Simulation summary

[r²SCAN] cubic TiPdAuGa [F-43m]: average QTAIM atomic volume of Ti = 9.9 Å3, average QTAIM atomic volume of Pd = 18.5 Å3, average QTAIM atomic volume of Au = 21.1 Å3, average QTAIM atomic volume of Ga = 13.4 Å3
[r²SCAN+rVV10] orthorhombic CsCeAuSe3 [Cmcm]: average QTAIM atomic volume of Cs = 36.5 Å3, average QTAIM atomic volume of Ce = 19.2 Å3, average QTAIM atomic volume of Au = 24.2 Å3, average QTAIM atomic volume of Se = 33.1 Å3
[r²SCAN] rhombohedral YSc2MgIn4 [R-3m]: average QTAIM atomic volume of Y = 17.5 Å3, average QTAIM atomic volume of Sc = 14.0 Å3, average QTAIM atomic volume of Mg = 7.4 Å3, average QTAIM atomic volume of In = 33.9 Å3
[r²SCAN] rhombohedral Sr2Eu(PO4)2 [R-3m]: average QTAIM atomic volume of Sr = 15.8 Å3, average QTAIM atomic volume of Eu = 17.8 Å3, average QTAIM atomic volume of P = 2.7 Å3, average QTAIM atomic volume of O = 14.0 Å3
[r²SCAN] monoclinic Na2Ca3BiO6 [C2/m]: average QTAIM atomic volume of Na = 8.0 Å3, average QTAIM atomic volume of Ca = 11.6 Å3, average QTAIM atomic volume of Bi = 16.4 Å3, average QTAIM atomic volume of O = 16.0 Å3
[r²SCAN+rVV10] rhombohedral K3Y3ThTe8 [R-3m]: average QTAIM atomic volume of K = 22.6 Å3, average QTAIM atomic volume of Y = 16.5 Å3, average QTAIM atomic volume of Th = 23.9 Å3, average QTAIM atomic volume of Te = 51.5 Å3
[r²SCAN+rVV10] rhombohedral Y8Ge3SbTe4 [R-3m]: average QTAIM atomic volume of Y = 16.7 Å3, average QTAIM atomic volume of Ge = 36.2 Å3, average QTAIM atomic volume of Sb = 40.2 Å3, average QTAIM atomic volume of Te = 41.2 Å3
[r²SCAN] tetragonal Mg3WRh4 [I4/mmm]: average QTAIM atomic volume of Mg = 5.0 Å3, average QTAIM atomic volume of W = 14.9 Å3, average QTAIM atomic volume of Rh = 21.9 Å3
[r²SCAN] orthorhombic Fe2Pd6Al [Fmmm]: average QTAIM atomic volume of Fe = 10.2 Å3, average QTAIM atomic volume of Pd = 17.2 Å3, average QTAIM atomic volume of Al = 5.7 Å3
[r²SCAN] MnFe2Sn3 [Cmmm]: average QTAIM atomic volume of Mn = 12.7 Å3, average QTAIM atomic volume of Fe = 13.5 Å3, average QTAIM atomic volume of Sn = 24.1 Å3
[r²SCAN] rhombohedral Zr3VSe6 [R-3]: average QTAIM atomic volume of Zr = 13.9 Å3, average QTAIM atomic volume of V = 11.7 Å3, average QTAIM atomic volume of Se = 29.3 Å3
[r²SCAN] Cs2GeF6 [Fm-3m]: average QTAIM atomic volume of Cs = 35.2 Å3, average QTAIM atomic volume of Ge = 5.4 Å3, average QTAIM atomic volume of F = 15.7 Å3
[r²SCAN] rhombohedral Sr2Pt6GaB [R-3m]: average QTAIM atomic volume of Sr = 17.2 Å3, average QTAIM atomic volume of Pt = 21.9 Å3, average QTAIM atomic volume of Ga = 13.3 Å3, average QTAIM atomic volume of B = 5.5 Å3
[r²SCAN] tetragonal CrRh5Pd2 [I4/mmm]: average QTAIM atomic volume of Cr = 9.4 Å3, average QTAIM atomic volume of Rh = 14.6 Å3, average QTAIM atomic volume of Pd = 14.5 Å3
[r²SCAN] trigonal YAl2Si2 [P-3m1]: average QTAIM atomic volume of Y = 16.2 Å3, average QTAIM atomic volume of Al = 8.3 Å3, average QTAIM atomic volume of Si = 33.6 Å3
[r²SCAN] orthorhombic Cr2C [Pbcn]: average QTAIM atomic volume of Cr = 10.5 Å3, average QTAIM atomic volume of C = 10.7 Å3